Ca1 In4 Ru1 (#51); r2SCAN; bulk modulus B$_0$: 66 GPa
Zr4MnPd (P4/mcc); r2SCAN; bulk modulus B$_0$: 108 GPa
In2 La1 Rh3 (#191); r2SCAN; bulk modulus B$_0$: 124 GPa
LaYTi (P4/nmm); r2SCAN; bulk modulus B$_0$: 42 GPa
Al11 La1 Mn1 O19 (#186); r2SCAN+U; bulk modulus B$_0$: 206 GPa
Ca2 O5 Pd1 Sr1 (#71); r2SCAN; bulk modulus B$_0$: 128 GPa
Fe2 In1 La2 (#71); r2SCAN; bulk modulus B$_0$: 57 GPa
As2 Sn1 Te4 (#166); r2SCAN+rVV10; bulk modulus B$_0$: 36 GPa
Al1 Ca1 In1 S4 (#63); r2SCAN; bulk modulus B$_0$: 56 GPa
KZn4Sb3O12 (R3); r2SCAN; bulk modulus B$_0$: 127 GPa
AgAsO2 (C2); r2SCAN; bulk modulus B$_0$: 48 GPa
FeZnSb2 (P-3m1); r2SCAN; bulk modulus B$_0$: 66 GPa
Hf1 P4 Sc1 Zr2 (#10); r2SCAN; bulk modulus B$_0$: 134 GPa
Al1 Mg6 Sn1 (#123); r2SCAN; bulk modulus B$_0$: 48 GPa
C$_2$H$_4$LiO$_5$P (#14); r2SCAN+rVV10; bulk modulus B$_0$: 30 GPa
Rh1 Sb1 Se1 (#29); r2SCAN; bulk modulus B$_0$: 123 GPa